Computed values

## Y2O3 (R-3c), at 600 K
r²SCAN results
Λ_median of heat-carrying phonons: 38 nm
median phonon group velocity (heat-carrying modes): 3.4 km/s
median τ_ph (heat carriers): 9.6 ps

## Nd3AgSiSe7 (P63, hexagonal), temp. 300 K
r2SCAN+rVV10 results
Λ_median of heat-carrying phonons: 23 nm
median phonon group velocity (heat-carrying modes): 2.0 km/s
median τ_ph (heat carriers): 13 ps

## CaTiTeO6 (P-31c, trigonal), temp. 600 K
r²SCAN results
Λ_median of heat-carrying phonons: 13 nm
median phonon group velocity (heat-carrying modes): 3.2 km/s
median τ_ph (heat carriers): 4.1 ps

## Sr4SnO6 (R-3c), at 600 K
r²SCAN results
Λ_median of heat-carrying phonons: 9.9 nm
median phonon group velocity (heat-carrying modes): 2.8 km/s
median τ_ph (heat carriers): 2.9 ps

## AuGaSe2 (Cc), at 300 K
r2SCAN+rVV10 results
Λ_median of heat-carrying phonons: 30 nm
median phonon group velocity (heat-carrying modes): 1.4 km/s
median τ_ph (heat carriers): 22 ps

## Ho2Si2O7 (Pnma, orthorhombic), temp. 300 K
r²SCAN results
Λ_median of heat-carrying phonons: 72 nm
median phonon group velocity (heat-carrying modes): 2.9 km/s
median τ_ph (heat carriers): 20 ps

## Hg2Zn2OF6 (Fd-3m, cubic), temp. 300 K
r²SCAN results
Λ_median of heat-carrying phonons: 15 nm
median phonon group velocity (heat-carrying modes): 1.8 km/s
median τ_ph (heat carriers): 8.6 ps

## BiInTa2O8 (P-1, triclinic), temp. 600 K
r²SCAN results
Λ_median of heat-carrying phonons: 2.6 nm
median phonon group velocity (heat-carrying modes): 2.2 km/s
median τ_ph (heat carriers): 1.7 ps